Computed values

Calculations on Sc3Rh2Al (space group #123) with hybrid DFT (HSE06) yield a calculated bandgap of 0.0 eV.

With r²SCAN+rVV10, we obtain for a neutral Mn monovacancy (next to 2 Al, 6 Mn and 6 V) in V5Mn6Al (space group #71) (24-atom simulation cell) (remark: doubtful) a D(E) averaged from about 0.4 eV below to about 0.4 eV above EF of 0.539 states/eV per atom, a spin polarization P close to the Fermi level of -5.16 %, a total magnetization of the cell of 6.852 μ_B and a maximum local spin moment of 2.898 μ_B.

With DFT (PBEsol), we obtain for a Si-for-Ge substitution in TiNi3Ge2 (space group #194) (on 1 of 12 sublattice sites) a substitution energy of -0.6 eV.

With DFT (r2SCAN), we obtain for the (110) face of ordered RuGe0.5Sn0.5 (space group #123) (slab thickness = 6.5 Å) an average distance from each atom to its closest neighbor of 2.601 angstrom, a vertical distance between the film's topmost and bottommost nuclei of 4.851 angstrom and a shortest interatomic distance of 2.509 angstrom.

Calculations on a neutral Te monovacancy (site 2 of 8) in SnGeSb4Te8 (space group #6) (28-atom supercell, referenced to the pure elements) with r²SCAN+D3(BJ) yield an E_form of 1.6 eV.

With DFT (r2SCAN), we obtain for the (100) face of RbCuO2 (space group #63) (slab thickness = 4.9 Å) an ionization potential (IP) of 3.1 eV.

Calculations on Ba2Sr4Bi3O2 (space group #139) with SCAN+rVV10 (remark: doubtful: it includes the strain energy of another functional's geometry) yield a formation energy of -1.8 eV/atom.

With N12, we obtain for Ir4P3N5 (space group P1) a formation energy of 0.1 eV/atom.